formula & method & remark & result \\
\hline
an O vacancy holding one H in amorphous In-Mg oxide (In:Mg = 5:1) & DD-PBE0 & a learned potential made the glass; not checked against measurements; only 6 of 12 sites gave a value; leaves out levels buried in the valence band; some of its traps are shallow in r2SCAN, and may ionise in a larger cell & site-to-site spread (SD) of the occupied defect Kohn-Sham eigenvalue, charge state -1 0.40 eV \\
V_O+H complex in a-InWO with In:W = 14:1 & DD-PBE0 & a learned potential made the glass; not checked against measurements; leaves out levels buried in the valence band; some of its traps are shallow in r2SCAN, and may ionise in a larger cell & site-to-site spread (SD) of the occupied defect Kohn-Sham eigenvalue, charge state -1 0.41 eV \\
O vacancy filled by one H in amorphous In-Al-Zn oxide, In:Al:Zn atomic ratio 3:1:2 & HISS & a learned potential made the glass; not checked against measurements; leaves out levels buried in the valence band; some of its traps are shallow in r2SCAN, and may ionise in a larger cell & site-to-site spread (SD) of the occupied defect Kohn-Sham eigenvalue, charge state -1 0.31 eV \\
interstitial H in amorphous In2O3 (in cells of 150 atoms) & HSE06 & a learned potential made the glass; not checked against measurements; leaves out levels buried in the valence band; some of its traps are shallow in r2SCAN, and may ionise in a larger cell & standard deviation over sites of the occupied Kohn-Sham defect level, charge -1, hydroxyl beside two trapped electrons 0.28 eV \\